When hexagonal NbSe2 (niobium diselenide) (#194) (+3% uniaxial strain along [1-100], other dimensions held) is calculated with MVS, the average DOS within approximately ±0.4 eV of the Fermi level is 0.618 states/eV per atom.

When SrCaIr2O6 (C2/m) is calculated with optB88-vdW, the calculated bandgap energy is 0.00 eV.

We ran HSE06 hybrid DFT on tetragonal CuNi4Pt3 (#139) (at 15 GPa) (remark: doubtful) and found that its magnetization M is 0.52 μB/atom.

When hexagonal ZnCdMgSe3 (#186) (at 6 GPa) is calculated with HSE06 hybrid DFT, the calculated smallest valence-to-conduction band gap at the same k-point is 2.353 eV and the directionally averaged hole effective mass (harmonic mean) is 0.512 m₀.

When NpN (P63/mmc) is calculated with r2SCAN meta-GGA (remark: doubtful; without LO-TO splitting), the highest optical phonon frequency at Γ is 321 cm⁻¹.

We ran DFT (PBEsol) on trigonal Ag3Ni4Ir (#156) and found that its mean atomic volume is 13.4 Å³/atom.

When a 2D slab of ZrSe3 (zirconium triselenide) (+2.4% biaxial strain in its plane) is calculated with r2SCAN meta-GGA, the valence band maximum below the vacuum level is 5.72 eV.

When monoclinic In2Cu8Sb (#12) is calculated with DFT (PBEsol), the average distance from the Cu site to the atoms in its nearest-neighbour shell is 2.627 Å.

We ran r2SCAN meta-GGA on NbW7 (P4/mmm) (at 16 GPa) and found that its average DOS within approximately ±0.2 eV of the Fermi level is 0.336 states/eV per atom.

When tetragonal ordered Mg0.25Cd0.25Zn0.5O (#119) is calculated with r2SCAN meta-GGA, the CBM effective mass is 0.22 m₀.

We ran PET-MAD-S 1.6 (machine-learned potential) on alpha-PtTi (+2% biaxial strain in the (100) plane, other dimensions held) and found that its strain-induced change in total energy is 15.01 meV atom⁻¹ and its mean in-plane stress (negative in compression) is 7.317 GPa.

When monoclinic InFeY (#12) is calculated with r2SCAN meta-GGA, the mean atomic volume is 21.8 Å³/atom.

We ran HSE06 hybrid DFT on tetragonal ordered In0.75Ga0.25As (#139) (+1.6% biaxial strain in the (001) plane) and found that its average DOS within approximately ±0.2 eV of the Fermi level is 0.533 states/eV per atom.

When tetragonal ZnNi8 (#139) is calculated with DFT (PBEsol), the unit cell dimension a is 7.395 Å, the cell parameter along the c axis is 3.487 Å, the ρ is 9.316 g/cm³, the avg. NN distance rNN is 2.437 Å, the min. Ni–1NN distance is 2.430 Å and the longest center-to-vertex distance in the Ni coordination polyhedron is 2.500 Å.

We ran PET-MAD-S 1.6 (machine-learned potential) on rhombohedral CuTePSe (#160) and found that its formation energy from the elements is 0.11 eV/atom.

When B6Sb (R-3m) is calculated with DFT (PBEsol), the directionally averaged hole effective mass (harmonic mean) is 0.517 m₀, the polycrystalline shear modulus in the Voigt-Reuss-Hill approximation is 136.6 GPa, the isotropic Young's modulus in the Voigt–Reuss–Hill (VRH) scheme is 322.0 GPa, the C11 is 386.3 GPa and the C12 is 117.4 GPa.